aluminate sodalite Ca<sub>4</sub>Al<sub>6</sub>O<sub>12</sub>Te, (310) facet
functional: r2SCAN
remark: perhaps lowered by a distortion
surface energy γ: 1.4 J/m²

MnVOF<sub>5</sub>·4H<sub>2</sub>O [P2<sub>1</sub>], (001) facet
functional: r²SCAN+U+rVV10
surface energy γ: 0.3 J/m²

ilmenite-type cadmium metagermanate, (0001) facet
functional: r2SCAN
surface energy γ: 0.7 J/m²

WCoB [Pnma], (101) facet, non-spin-polarized
functional: r2SCAN
surface energy γ: 4.0 J/m²

ZnBeGe<sub>2</sub>N<sub>4</sub> [Pmn2<sub>1</sub>], (010) facet
functional: r2SCAN
surface energy γ: 1.1 J/m²

FeCo<sub>2</sub>B [Pnma], (201) facet
functional: r2SCAN
surface energy γ: 2.6 J/m²

V<sub>3</sub>Mo<sub>2</sub>B<sub>6</sub> [Cmmm], (151) facet
functional: r2SCAN
surface energy γ: 3.1 J/m²

Ti3ZnN [Pm-3m], (100) surface
functional: r2SCAN
surface energy γ: 1.9 J/m²